First-principles data

HSE06 hybrid DFT predicts that a (100)-oriented surface of Ti2Pt2In (P4/mbm) (film thickness 3.7 Å) (remark: doubtful: it includes the strain energy of another functional's geometry) has a surface energy of 1.85 J/m².

MACE-MPA-0 (machine-learned potential) predicts that a (100)-oriented surface of In2BiO5 (C2/c) (film thickness 10.3 Å) (remark: doubtful: the cells may differ in a second way, such as a distortion that only some of them made, so their differences needn't come from the stated change) has a surface energy of 0.97 J/m².

BEEF-vdW predicts that a (010)-oriented surface of In2Al2PSb3 (Cm) (film thickness 10.9 Å) (remark: doubtful: it includes the strain energy of another functional's geometry) has a surface energy of 0.51 J/m².

DFT (PBEsol) gives the (100) surface of Sc2PdCu2 (I4/mmm) (9.9 Å film) a surface energy of 1.87 J/m².

r2SCAN meta-GGA predicts that the (100) surface of CSi7 (C2/m) (3.7 Å film) has a surface energy of 0.54 J/m².

HSE12s predicts that a (11-20)-oriented surface of Ni2SnSb (P-6m2) (film thickness 7.8 Å) (remark: doubtful: it includes the strain energy of another functional's geometry) has a surface energy of 1.35 J/m².

DFT (PBEsol) gives a (001)-oriented surface of LaPd4Ge2 (P4_2/mnm) (film thickness 9.8 Å) a surface energy of 1.58 J/m².

DFT (PBEsol) gives a (10-10)-oriented surface of K4ZnSb2 (R-3m) (film thickness 5.1 Å) a surface energy of 0.27 J/m².